Compound	Symmetry	Functional	Result
CaPt2Al2	#139	DFT-r2SCAN	enthalpy of formation -1.1 eV atom⁻¹
Fe4AlB4	#71	PBEsol, at 300 K with vibrations	mean atomic volume at T = 300 K from the PBEsol functional with lattice vibrations 8.46 Å³/atom
LiCdBO3	P-6	G0W0 from r2SCAN (with r2SCAN's spin-orbit coupling added)	calculated lowest direct energy gap at the G0W0 level including spin–orbit interaction 5.11 eV; calculated G₀W₀+SOC gap difference Eg(direct) − Eg(fundamental) 0.36 eV
KGeSiH	#186	DFT-r2SCAN	enthalpy of formation -0.2 eV atom⁻¹